DFT results

When Si_P in a sheet of P₂WO₈ (on 1 of 6 sublattice sites) is calculated with GGA-PBEsol (remark: doubtful), the ionization potential is 9.2 eV.
When Au_Si in Hf₂Si in I4/mcm (on 1 of 8 sublattice sites) is calculated with HSEsol, the density of states within about 0.4 eV of the Fermi level is 0.451 states/eV per atom.